Simulation summary

Formula, Space group, Case, Theory, Remark, Result
orthorhombic BrF2KPb(110) surface, Cmcm, 10.8 Å film, optB86b-vdW, -, ionization potential (IP) 5.52 eV
tetragonal CdS2Sn, P4/mmm, "neutral hydrogen interstitial (H_i), 32-atom cell, from the pure elements", rev-vdW-DF2, doubtful: it includes the strain energy of another functional's geometry, E_f 1.66 eV
BaS3, Aea2, "(100) surface, 3.4 Å film", HSE06, -, surface energy 0.28 J/m²
orthorhombic AuBiCa, Cmc21, "neutral gold vacancy defect (Vac_Au), 24-atom cell", optB88-vdW, "doubtful: the average over energy may be far from the value at the Fermi level itself, and can even change the other way", average DOS within approximately ±0.4 eV of the Fermi level 0.168 states/eV per atom